With rev-vdW-DF2, we obtain for the reaction AlH(Cp)* → Al(Cp)* + H* on Al-terminated θ-CuAl2(001) (remark: this method missed its lab check) an activation energy from the adsorbed reactant of 0.28 eV.
With transition-state theory on HSE06-D3(BJ)//r2SCAN+rVV10, we obtain for the reaction O-H* + CoCp2 → O-Co(C5H5)* + CpH (CoCp2 = bis(cyclopentadienyl)cobalt) at a full inhibitor layer of bis(dimethylamino)dimethylsilane (bound by SiMe2(NMe2)2 + H* → SiC4H12N* + C2H7N; 2.1 per nm²), less one molecule per cell, on amorphous SiO<sub>2</sub> surface with an OH density of 4.1 nm⁻² (cell footprint 1.45 nm², gas pressure set to 10 Pa) (remark: not checked against measurements; from a constrained structure, not a true saddle; one patch of a glass that a learned potential made; the reference layer relaxed to a lower form; the slab has a lower form; with estimated vibrations) an Arrhenius activation energy referenced to the adsorbed state at 250 °C of 1.60 eV, a log10 of the rate constant from the adsorbed state in s⁻¹ at 250 °C of -4.2, a log10 of the backward rate constant (s⁻¹) at 250 °C of 1.8 and a log10 of the reaction probability per impingement at T = 250 °C of -14.2.